Within PET-OMAD-S (machine-learned potential), triclinic Ga$_{7}$As$_{2}$P$_{2}$Sb$_{3}$ [P1] is found to have a formation energy from the elements of -0.23 eV/atom.
CaP3 [C2/m] was studied in GGA-PBEsol, where its formation energy from the elements equals -0.68 eV/atom.
Experimentally, BaCl2 (Pnma) has a formation enthalpy of -205.6 kcal/mol (298 K). Within GGA-PBEsol, Fe2P-type BaCl$_{2}$ is found to have a formation energy from the elements of -2.63 eV/atom.
Within PET-MAD-S 1.6 (machine-learned potential), LiMg7 [Im-3m] is found to have a formation energy from the elements of -0.01 eV/atom.
monoclinic Cs$_{2}$Ge$_{2}$I$_{3}$Br$_{3}$ [Cm] was studied in revTPSS (remark: doubtful: it includes the strain energy of another functional's geometry), where its formation energy from the elements equals -1.07 eV/atom.
Li4Ca4SbPAs2 [Fmm2] was studied in PET-OMAD-S (machine-learned potential), where its formation energy from the elements equals -0.89 eV/atom.
rhombohedral Hg$_{2}$AsI [R3m] was studied in PET-OMat-S (machine-learned potential), where its formation energy from the elements equals -0.12 eV/atom.
tetragonal barium zirconium titanium oxide Ba$_{2}$ZrTiO$_{6}$ [P4mm] was studied in GGA-PBE, where its formation energy from the elements equals -3.23 eV/atom.